Ti<sub>3</sub>Ru<sub>3</sub>Ir<sub>2</sub>PtSn<sub>3</sub> (space group Imm2, no. 44)
functional: r2SCAN
energy of formation: -0.62 eV/atom

Ir2CoZn, (110) film, about 8 Å thick, with Ni for the outermost Co
functional: HSE06
density of states within about 0.2 eV of the Fermi level: 0.354 states/eV per atom
spin polarisation near the Fermi level: 18.94 %
largest spin moment on one atom: 1.961 μB

Ca<sub>3</sub>Mg<sub>2</sub>Al (space group Cmmm, no. 65)
functional: LDA
density of states within about 0.4 eV of the Fermi level: 0.746 states/eV per atom

Rb<sub>3</sub>Li<sub>3</sub>Zn<sub>2</sub>CdS<sub>6</sub> (space group F222, no. 22)
functional: r2SCAN
remark: doubtful
hole mass (harmonic mean over directions): 0.861 m_e